Calculated properties

the aqueous oxidation of the Si-H bond of Si-H on the dimer of a nine-atom cage cut from Si(100) and capped with H (a cluster model of silicon) by peracetic acid (one-step oxidation, [etchant] = 1 M, 3 extra explicit H2O) was studied in ωB97M-V/SMD//B3LYP-D4 (remark: this method missed its lab check), where its electronic energy of the transition state relative to the separated reactants (Si-O forms, H-O forms, Si-H breaks, O-O breaks and H transfer) equals 81.6 kJ/mol.